When RbAgSeTe2 (C2/c) is calculated with DFT-PBEsol, the lowest zone-centre optic mode frequency (negative when imaginary) is 21.80 cm^-1. When the Mg-La-Li-Ag compound Mg6La4LiAg (Fmm2) is calculated with DFT-r2SCAN, the formation energy per atom is -0.11 eV per atom. When the Sc-Pd-Ag compound ScPdAg4 (F-43m) is calculated with MACE-MPA-0 (machine-learned potential), the bulk modulus B0 is 94 GPa. We ran OFR2 on iron telluride (FeTe) (Fm-3m) (remark: not the ground state) and found that its D(E) averaged from about 0.2 eV below to about 0.2 eV above EF is 2.393 states/eV per atom, its average Fermi velocity is 1.854 10⁵ m/s, its degree of spin polarisation around EF is -80.78 % and its maximum spin magnetic moment on a single atom is 2.831 Bohr magnetons. When FeTe (P4/nmm) is measured, the ordered moment is 2 μB (for Fe). When the Ti-Au-Sn compound TiAu2Sn (P4/mmm) is calculated with r2SCAN-L, the D(E) averaged from about 0.2 eV below to about 0.2 eV above EF is 0.714 states/eV per atom and the average Fermi velocity is 3.770 10⁵ m/s. We ran BEEF-vdW on Rb2NaKH4 (rubidium sodium potassium hydride) (Cmmm) and found that its calculated direct band gap is 2.832 eV. When Gadox (gadolinium oxysulfide) is calculated with HISS, the magnetic moment is 2.80 μ_B/atom. When HfVI6 (hafnium vanadium iodide) (P-31m) is calculated with DFT (LDA) (remark: not the ground state), the magnetic moment is 0.35 μ_B/atom. We ran DFT-r2SCAN on Mg4ZnS5 (R-3m) and found that its V/N is 17.3 A^3/atom. When the Mg-Zr-Zn compound MgZr4Zn (P4/mmm) is calculated with DFT-PBEsol, the D(E) averaged from about 0.4 eV below to about 0.4 eV above EF is 0.973 states/eV per atom. We ran PET-MAD-S 1.6 (machine-learned potential) on LiSr2CuBi2 (P-6m2) and found that its bulk modulus B0 is 35 GPa. When LiLaSrSSe2 (Cmcm) is calculated with PET-OMAD-S (machine-learned potential) (remark: without LO-TO splitting), the highest optical phonon frequency at Γ is 394 cm^-1.